DFT results

monoclinic Sr2ZnTeO6 in #12, +1.5% biaxial strain in the (001) plane, other dimensions held / DFT (PBEsol) / elastic strain energy: 4.914 meV/atom / mean in-plane stress (negative in compression): 4.391 GPa
trigonal MgCdZnO3 in #156, +1.5% uniaxial strain along [1-100], other dimensions held / CHGNet 0.3.0 (machine-learned potential) / elastic strain energy: 1.334 meV/atom / axial stress under uniaxial loading (tensile positive): 2.734 GPa